Simulation summary

Ba2Gd2O5 (space group P4mm), (100) surface, ending in Ba2O2 over Gd2O3, from the bulk band edges by HSE06 -> ionization potential (IP) 4.40 eV